{"compound": "YPt2Si", "space_group": "Cmcm", "method": "r²SCAN", "ε_1 at 633 nm": 9.0, "imaginary part of the dielectric constant at a wavelength of 633 nm": 17}